{"formula": "*SiCl2CH3 → *SiClCH3 + *Cl on the Co/Si-terminated CoSi2(110) facet", "xc": "harmonic transition-state theory on RPBE//rev-vdW-DF2", "log10 of the forward rate constant in s⁻¹ (200 °C)": 9.7, "log10 of the forward rate constant in s⁻¹ (300 °C)": 10.1, "log10 of the forward rate constant in s⁻¹ (400 °C)": 10.4, "log10 of the backward rate constant in s⁻¹ (300 °C, per site at unit coverages)": 10.4}
{"formula": "fluorinated anatase TiO2(001), with 4.7 terminal F per nm², after replacing 1.6 O per nm² by 2 F each", "case": "1.28 nm² cell", "xc": "r2SCAN+rVV10", "remark": "a rebuilt layer, which a real surface needn't reach; from a provisional projection", "mean F-Ti ICOHP (added F bonded to 2 Ti) [eV]": -3.28, "mean F-Ti bond order ICOBI (added F bonded to 2 Ti)": 0.40}